* Cu2GeS3 [Imm2], O atom occupying a S lattice site (next to 2 Cu and 2 Ge), substitution level 1/15: GAM electronic density of states near the Fermi level (within about 0.4 eV) 0.126 states/eV per atom
* Ta8Ru [I4/mmm]: PET-OMat-S (machine-learned potential) cell volume per atom 17.7 Å3/atom
* InGa4AsSb4 [Imm2], (100) surface, thickness t = 6.5 Å: hybrid DFT (HSE06) calculated band gap E_g 0.65 eV
* Sr4Ga2SiGeN2 [Pm]: hybrid DFT (HSE06) (remark: doubtful: it includes the strain energy of another functional's geometry) excess enthalpy over a mechanical mixture of P21/m Sr2GaGeN and P21/m Sr2GaSiN 0.437 meV atom⁻¹
* Ca4PS2Cl [I4/mmm]: hybrid DFT (HSE06) calculated band gap E_g 2.35 eV
* Ag2Te3 [Immm], (001) surface, thickness t = 14.9 Å: MS-B86bl electronic density of states near the Fermi level (within about 0.2 eV) 0.304 states/eV per atom
* delafossite YCuO2 [R-3m], Rh atom occupying a Cu lattice site, 25% Rh substitution: DFT (PBEsol) (remark: doubtful: differences from other cells or methods may come from unequal k-meshes, smearings or other settings) maximum spin magnetic moment on a single atom 1.159 μB
* YPt2B [P3_212], Co atom occupying a Pt lattice site, substitution level 1/18: hybrid DFT (HSE06) calculated E_LUMO − E_HOMO 0.000 eV